Calculated properties

Crystal	Space group	Case	Functional	Remark	Result	expt.
Cd3Zn2STe4	R3m	-	Stillinger-Weber (force field)	-	shear modulus (Hill average) 21.24 GPa; Young's modulus (Hill average) 55.75 GPa; elastic constant C11 78.43 GPa; elastic constant C12 36.29 GPa; elastic constant C13 32.64 GPa; elastic constant C33 85.86 GPa	-
BaSrCa2As2O	I4mm	-	r²SCAN	-	shear modulus (Hill average) 37.02 GPa; Young's modulus (Hill average) 89.90 GPa; elastic constant C11 113.8 GPa; elastic constant C12 31.19 GPa; elastic constant C13 25.09 GPa	-
Fe3Pt2Pd3	P-4m2	-	EAM (force field)	-	shear modulus (Hill average) 59.02 GPa; Young's modulus (Hill average) 162.2 GPa; elastic constant C11 262.6 GPa; elastic constant C12 197.1 GPa; elastic constant C13 193.1 GPa; elastic constant C33 243.3 GPa	-
RaP2O6	P-31m	lattice fixed to that of RaAs2O6	r²SCAN	-	shear modulus (Hill average) 58.50 GPa; Young's modulus (Hill average) 138.1 GPa; elastic constant C11 202.7 GPa; elastic constant C12 37.69 GPa; elastic constant C13 11.52 GPa	-
AgCoNi2	Imm2	-	PET-OMat-S (machine-learned potential)	-	shear modulus (Hill average) 56.86 GPa; Young's modulus (Hill average) 152.5 GPa; Poisson's ratio (Hill average) 0.341; longitudinal speed of sound in a polycrystal 5.012 km/s; transverse speed of sound in a polycrystal 2.462 km/s; elastic Debye temperature 353.9 K	-
Au2Pd2SnBi	Cmcm	-	PET-OMat-S (machine-learned potential)	-	shear modulus (Hill average) 19.48 GPa; Young's modulus (Hill average) 54.51 GPa; Poisson's ratio (Hill average) 0.399; longitudinal speed of sound in a polycrystal 3.045 km/s; transverse speed of sound in a polycrystal 1.246 km/s; elastic Debye temperature 153.1 K	-
Mg2FeIr4Ge3	P-4m2	-	PET-OMat-S (machine-learned potential)	-	shear modulus (Hill average) 23.10 GPa; Young's modulus (Hill average) 65.80 GPa; elastic constant C11 148.6 GPa; elastic constant C12 138.0 GPa; elastic constant C13 131.2 GPa; elastic constant C33 223.6 GPa	-
Ti4ReSe8	C2/m	-	PET-OMat-S (machine-learned potential)	-	shear modulus (Hill average) 40.86 GPa; Young's modulus (Hill average) 102.2 GPa; Poisson's ratio (Hill average) 0.251; longitudinal speed of sound in a polycrystal 4.417 km/s; transverse speed of sound in a polycrystal 2.548 km/s; elastic Debye temperature 307.8 K	-
Au5Ge	R32	-	MACE-MPA-0 (machine-learned potential)	-	shear modulus (Hill average) 6.49 GPa; Young's modulus (Hill average) 19.11 GPa; elastic constant C11 132.2 GPa; elastic constant C12 118.7 GPa; elastic constant C13 105.2 GPa; elastic constant C33 132.7 GPa	-
Li	I4/mmm	-	PET-OMat-S (machine-learned potential)	doubtful	shear modulus (Hill average) 7.18 GPa; Young's modulus (Hill average) 18.73 GPa; elastic constant C11 28.50 GPa; elastic constant C12 5.99 GPa; elastic constant C13 13.64 GPa; elastic constant C33 19.96 GPa	Li (bcc, Im-3m): shear modulus = 4.24 GPa (298 K), Young's modulus = 11.47 GPa (83 K)
B7N5P2	I-4m2	-	PET-MAD-S 1.6 (machine-learned potential)	-	shear modulus (Hill average) 225.7 GPa; Young's modulus (Hill average) 527.7 GPa; elastic constant C11 467.2 GPa; elastic constant C12 63.18 GPa; elastic constant C13 205.1 GPa; elastic constant C33 590.3 GPa	-
CrVZrN3	P3m1	-	PBEsol	-	shear modulus (Hill average) 158.6 GPa; Young's modulus (Hill average) 399.3 GPa; elastic constant C11 492.0 GPa; elastic constant C12 165.9 GPa; elastic constant C13 187.3 GPa; elastic constant C33 422.9 GPa	-
AgIrS2	P-3m1	-	PBEsol	-	shear modulus (Hill average) 14.05 GPa; Young's modulus (Hill average) 40.56 GPa; elastic constant C11 188.8 GPa; elastic constant C12 93.17 GPa; elastic constant C13 93.13 GPa	-
Fe5PtPdNi3	Amm2	-	EAM (force field)	-	shear modulus (Hill average) 44.29 GPa; Young's modulus (Hill average) 120.9 GPa; Poisson's ratio (Hill average) 0.365; longitudinal speed of sound in a polycrystal 4.445 km/s; transverse speed of sound in a polycrystal 2.051 km/s; elastic Debye temperature 301.0 K	-
NiCoAl4	P3m1	-	PET-OMat-S (machine-learned potential)	-	shear modulus (Hill average) 51.89 GPa; Young's modulus (Hill average) 135.1 GPa; elastic constant C11 174.7 GPa; elastic constant C12 88.67 GPa; elastic constant C13 71.10 GPa; elastic constant C33 213.3 GPa	-
Ca2Ni4AgAs3	P-4m2	-	PET-OMat-S (machine-learned potential)	-	shear modulus (Hill average) 33.35 GPa; Young's modulus (Hill average) 89.82 GPa; elastic constant C11 149.4 GPa; elastic constant C12 51.94 GPa; elastic constant C13 82.39 GPa; elastic constant C33 154.7 GPa	-
TlMgSbBr6	P-31c	-	PET-OMat-S (machine-learned potential)	-	shear modulus (Hill average) 5.39 GPa; Young's modulus (Hill average) 14.34 GPa; highest zone-centre vibration of the computed cell 247.7 cm⁻¹; energy relative to the P312 order -0.046 meV/atom; Poisson's ratio (Hill average) 0.330; longitudinal speed of sound in a polycrystal 2.257 km/s	-
TiNiO3	R3c	-	PBEsol	not the ground state	shear modulus (Hill average) 77.05 GPa; Young's modulus (Hill average) 205.7 GPa; elastic constant C11 320.6 GPa; elastic constant C12 156.1 GPa; elastic constant C13 155.7 GPa; elastic constant C33 293.6 GPa	-
HfWSiGe	P21/m	-	PET-OMat-S (machine-learned potential)	doubtful: it relaxed to a cell whose proportions differ from the given one's by over 8%	shear modulus (Hill average) 62.35 GPa; Young's modulus (Hill average) 164.8 GPa; Poisson's ratio (Hill average) 0.321; longitudinal speed of sound in a polycrystal 4.501 km/s; transverse speed of sound in a polycrystal 2.309 km/s; elastic Debye temperature 302.8 K	-
Cs3RbPd2H4	Amm2	-	PBEsol	-	shear modulus (Hill average) 5.01 GPa; Young's modulus (Hill average) 13.50 GPa; Poisson's ratio (Hill average) 0.348; longitudinal speed of sound in a polycrystal 2.145 km/s; transverse speed of sound in a polycrystal 1.036 km/s	-
CoBr3	C2/m	-	r2SCAN+rVV10	-	shear modulus (Hill average) 15.38 GPa; Young's modulus (Hill average) 38.62 GPa; Poisson's ratio (Hill average) 0.255	-
BaLiZnAl	R3m	-	SevenNet-0 (machine-learned potential)	-	shear modulus (Hill average) 15.13 GPa; Young's modulus (Hill average) 39.50 GPa; elastic constant C11 63.85 GPa; elastic constant C12 22.46 GPa; elastic constant C13 21.41 GPa; elastic constant C33 48.80 GPa	-
CdSr4O5	C2/m	-	PET-MAD-S 1.6 (machine-learned potential)	-	shear modulus (Hill average) 50.21 GPa; Young's modulus (Hill average) 128.0 GPa; Poisson's ratio (Hill average) 0.274; longitudinal speed of sound in a polycrystal 5.397 km/s; transverse speed of sound in a polycrystal 3.010 km/s; elastic Debye temperature 393.8 K	-
V2WAl	P42/mmc	-	PET-OMat-S (machine-learned potential)	-	shear modulus (Hill average) 76.90 GPa; Young's modulus (Hill average) 201.7 GPa; elastic constant C11 306.7 GPa; elastic constant C12 119.5 GPa; elastic constant C13 108.5 GPa; elastic constant C33 315.2 GPa	-